Simulation summary

[LAK on r²SCAN geometries] amorphous In-Ga-Zn oxide (In:Ga:Zn = 10:1:1), H atom (neighbours In at 1.74 Å (which has 4 O); nearest O at 2.71 and 2.75 Å) at an O vacancy with one H 2.5 Å away (charge -1; as H on metal; the missing O was bonded to 3 In and 1 Ga; the metals nearest to the vacant site are Ga at 1.6 Å, In at 2.1 Å, In at 2.2 Å, In at 2.4 Å and In at 3.6 Å) (remark: such values missed their lab check, which had only other elements; a learned potential made the glass; the structure isn't a minimum in HSE06; metals trap two of the electrons, and in HSE06 such forms are almost never as stable as charge +1): quadrupole coupling C_Q of ²H = 0.059 MHz, field-gradient asymmetry η = 0.02
[r²SCAN with half a core hole] amorphous oxide of In and Zn in the atomic ratio 1:5, O atom (of a hydroxyl; neighbours Zn at 1.99 Å (which has 4 O), Zn at 2.00 Å (4 O), Zn at 2.08 Å (4 O); H at 0.977 Å; 0.98 Å from the defect) at interstitial H (charge +1; as a hydroxyl; nearest metals Zn at 2.5 Å, Zn at 2.5 Å, Zn at 2.5 Å, Zn at 2.6 Å and Zn at 2.7 Å), 1 eV line broadening, absolute energy scale set by the measured peak of ZnO (remark: such values missed their lab check; a learned potential made the glass): onset of the O K-edge absorption (where the cross-section reaches 0.25 Mb) = 534.06 eV, centroid of the O K-edge absorption (over 528 to 548 eV) = 540.27 eV, peak energy of the O K-edge absorption (1st of 3 peaks) = 536.7 eV, peak energy of the O K-edge absorption (2nd of 3 peaks) = 540.3 eV, peak energy of the O K-edge absorption (3rd of 3 peaks) = 543.7 eV
[r²SCAN-D4//ωB97X-D3(BJ)] the gas-phase protolysis W(OH)Br4 + H2O → W(OH)2Br3 + HBr (remark: the same calculation in ωB97M-V missed its lab check on activation energies; strong spin-orbit coupling is left out): activation enthalpy at 298 K (from separated reactants, doublet path) = -6.7 kJ/mol
[RPBE//rev-vdW-DF2] reaction Si2H6* → SiH3SiH2* + H* on Si-terminated NbSi2(10-12) precovered with 3.9 N(CH3)2 per nm², 1.53 nm² of surface per periodic cell (remark: not checked against measurements; the layer rearranges into a higher form than its reference, and a lower one may exist; an adsorbed state may be short-lived; the surface itself rearranges): reaction energy (each species adsorbed separately) = -0.83 eV
[r²SCAN] niobium phosphide (NbP) (space group No. 109), NbAs structure, under uniaxial tensile stress along [001]: volume change (at 30% tensile strain) = 15.3 %, volume change (at 32.5% tensile strain) = 16.7 %, volume change (at 35% tensile strain) = 18.2 %, volume change (at 37.5% tensile strain) = 19.4 %
[ωB97M-V/SMD//B3LYP-D4] HF2⁻-induced cleavage of the Si-C bond of Si(OH)3-C2H5 in water (cluster model of an as-deposited or plasma-treated low-k film), 3 extra explicit H2O, [etchant] = 1 M, associative pathway (remark: this method missed its lab check): Gibbs energy barrier at 25 °C (largest rise from the reactants or any minimum reached first) = 156.0 kJ/mol, log10 of the Eyring rate per bond in s⁻¹ (25 °C, 1 mol/L of etchant) = -14.5, log10 of the second-order Eyring rate constant per bond in L mol⁻¹ s⁻¹ (25 °C, dilute limit) = -14.5
[PBE0-D3(BJ) on r²SCAN+rVV10 geometries] hydrogenated amorphous silicon carbonitride (SiCN:H) with 21% H (modelled as Si46N32C26H28), reaction Si-C + H2 → Si-H + H-C of one molecule with one Si-C bond, at one 2.09 Å bond picked for a low transition state, with the attacked Si bonded to 2 N and 2 C, and the leaving C to 1 H and 3 Si at angles of 101°, 111° and 129° to the bond (remark: the same calculation in r2SCAN+rVV10 missed its lab check on reaction energies; the glass is a bond-switching model; this glass's gap and easiest reactions may be those of defects): reaction energy (from the free gas and the empty glass, negative if favourable) = -0.77 eV
[RPBE//r²SCAN+rVV10] ScF3(100), fivefold site, reaction Sc(CF3COO)2* + F* + CF3COOH(g) → Sc(CF3COO)3* + HF(g) at a top Sc atom (originally bonded to 5 F), simulation cell with a 1.62 nm² cross-section parallel to the surface (remark: not checked against measurements; a state may be metastable; includes a rearrangement of the surface): reaction energy of the ligand's uptake = 1.06 eV
[RPBE at r²SCAN's lattice] periclase (magnesium oxide), defect pair of a B-for-Mg substitution and a N-for-O substitution, charge 0, Cs symmetry, local vibrational mode: the 3rd highest of 4 (remark: its lab check passed, but had no case like this): harmonic wavenumber = 802 cm-1
[harmonic transition-state theory on RPBE//rev-vdW-DF2] reaction cyclo[C(CH)CCCHCH]* → CHCCHCHCC* on Al-terminated D023-ZrAl3(110): log10 of the forward rate constant in s⁻¹ (200 °C) = -2.8, log10 of the forward rate constant in s⁻¹ (300 °C) = 0.0, log10 of the forward rate constant in s⁻¹ (400 °C) = 2.0, log10 of the backward rate constant in s⁻¹ (300 °C) = 5.7
[r²SCAN+rVV10//rev-vdW-DF2] CH2 adsorbed on Rh(111) precovered with 9.9 CO per nm², 1.01 nm² cell (remark: the same calculation in rev-vdW-DF2 missed its lab check on clean surfaces; the slab's lower magnetic state isn't used): formation energy (against CH4(g) and H2(g)) = 1.06 eV, change in adsorption energy from the clean surface (positive if weaker) = 0.45 eV
[r²SCAN ΔSCF on r²SCAN+rVV10 geometries] W(110) slab with a p(2×1) array of O adatoms in threefold-coordinated hollows (½ monolayer), Mo atom (in F5Mo; bonded to 5 F, and to O of the surface) of reacted MoF6 (split into F5Mo (on O and W) and F (on W)), θ = 0.88 nm⁻² (remark: not checked against measurements; other products may be lower; less sure for a transition metal in a compound): core-level Mo 3d5/2 binding-energy shift (relative to Mo bonded to 6 F in gaseous MoF6, after adding the adsorbate-free surface's work function) = -8.10 eV, initial-state part of the Mo 3d5/2 shift (relative to Mo bonded to 6 F in gaseous MoF6, after adding the adsorbate-free surface's work function) = -3.18 eV, final-state (screening) part of the Mo 3d5/2 shift (relative to Mo bonded to 6 F in gaseous MoF6, after adding the adsorbate-free surface's work function) = -4.92 eV